| compound | symmetry | theory | result |
|---|---|---|---|
| monoclinic silver arsenate | C2/c | HSE06 + SOC | Seebeck coefficient at zero doping and 900 K with 1/τ(E) ∝ DOS(E) -736 μV/K |
| tetragonal niobium nitride | I41md | r²SCAN | n (E ⊥ c) 4.799; refractive index n_c (E ∥ c) 4.532 |